| compound | space group | system | method | remark | energy of the lowest plasmon for the best-conducting or the mean polarisation [eV] |
|---|---|---|---|---|---|
| Zr7N8 (zirconium nitride) | C2/m | - | r2SCAN+rVV10, for the best-conducting or the mean polarisation | - | 2.31 |
| La3Ta2N6 (lanthanum tantalum nitride) | I4/mmm | - | r2SCAN, for the best-conducting or the mean polarisation | - | 1.19 |
| Y4ZnTe3 | Pm-3m | - | r2SCAN+rVV10, for the best-conducting or the mean polarisation | above a zero of ε1 at 1.96 eV that is too damped to count | 15.22 |
| Lu-Co-Be compound LuCo3Be2 | P6/mmm | wavelength: 633, thickness: 10 | PBEsol, for the best-conducting or the mean polarisation | above a zero of ε1 at 7.99 eV that is too damped to count | 14.54 |
| Hf2ZrCo2Si3 (hafnium zirconium cobalt silicide) | Cmcm | - | r2SCAN, for the best-conducting or the mean polarisation | above a zero of ε1 at 0.65 eV that is too damped to count | 19.07 |
| Nb-Mn-Al compound Nb2Mn3Al | P63/mmc | - | r2SCAN+rVV10, for the best-conducting or the mean polarisation | above a zero of ε1 at 0.16 eV that is too damped to count | 19.54 |
| NbReSi (niobium rhenium silicide) | Ima2 | - | r2SCAN, for the best-conducting or the mean polarisation | above a zero of ε1 at 0.13 eV that is too damped to count | 22.83 |
| Hf2Sb3Te | Pnnm | - | r2SCAN+rVV10, for the best-conducting or the mean polarisation | above a zero of ε1 at 0.97 eV that is too damped to count | 17.44 |